formula	space group	theory	result
Pt2Cd3	P-3m1	r2SCAN meta-GGA	density 12.19 g/cm3; mean distance to the closest neighbouring atom 2.730 Å; a-axis length 4.559 Å; lattice parameter c 5.502 Å; average nearest-neighbor distance at the 11-coordinate Pt site 2.878 Å
monoclinic CdMgSTe	Cm, monoclinic	r2SCAN meta-GGA	density 4.297 g/cm3; mean distance to the closest neighbouring atom 2.571 Å; a-axis length 14.30 Å; b-axis length 4.352 Å; lattice parameter c 7.496 Å; β angle of the conventional unit cell 100.8 °
trigonal GeMo2	P-31m, trigonal	DFT (PBEsol)	density 8.094 g/cm3; mean distance to the closest neighbouring atom 2.417 Å; a-axis length 5.587 Å; lattice parameter c 6.024 Å; average nearest-neighbor distance at the 6-coordinate Ge site 2.564 Å
monoclinic Cu3InO6Sc2	C2/m, monoclinic	r2SCAN meta-GGA	density 5.163 g/cm3; mean distance to the closest neighbouring atom 1.910 Å; a-axis length 5.639 Å; b-axis length 9.770 Å; lattice parameter c 6.035 Å; β angle of the conventional unit cell 108.1 °
rhombohedral BiISr2	R-3m, rhombohedral	r2SCAN meta-GGA	density 5.129 g/cm3; mean distance to the closest neighbouring atom 3.385 Å; a-axis length 4.919 Å; lattice parameter c 23.69 Å; average nearest-neighbor distance at the 6-coordinate Sr site 3.467 Å
La6Al2O	Fm-3m	r2SCAN meta-GGA	density 5.799 g/cm3; mean distance to the closest neighbouring atom 2.747 Å; a-axis length 10.11 Å; average distance from the La site to the atoms in its nearest-neighbour shell 2.510 Å
monoclinic Al3AsInPSb2	Cm, monoclinic	r2SCAN meta-GGA	density 4.244 g/cm3; mean distance to the closest neighbouring atom 2.514 Å; a-axis length 14.11 Å; b-axis length 4.209 Å; lattice parameter c 7.293 Å; β angle of the conventional unit cell 99.91 °
tetragonal Cd2Ti	P4/nmm, tetragonal	r2SCAN meta-GGA	density 7.734 g/cm3; mean distance to the closest neighbouring atom 2.908 Å; a-axis length 2.941 Å; lattice parameter c 13.54 Å; average nearest-neighbor distance at the 12-coordinate Cd site 3.064 Å